Crystal & Symmetry & Theory & Result \\
\hline
BaNi$_{2}$Ge & R-3m & r2SCAN & electrical resistivity at 300 K 19.6 μΩ-cm \\
Na3YBi2 & P-3m1 & r2SCAN & theoretical density 5.70 g/cm3; energy above the lowest-energy combination of other phases 81 meV per atom; crystal binding energy relative to isolated atoms 2.62 eV atom⁻¹ \\
LiGaAl & P-6m2 & PBEsol & magnetic moment per atom 0.00 μB/atom \\
KLiHfTe$_{3}$ & Pnma & r2SCAN & high-frequency dielectric constant ε$_{∞}$ 7.26; frequency of the lowest-lying optical mode 12 1/cm; wavenumber of the highest vibrational mode at the Brillouin zone center with TO–LO splitting 364 1/cm; maximum principal refractive index n$_{max}$ 3.11; largest principal value of Z*(Hf) 7.59 e \\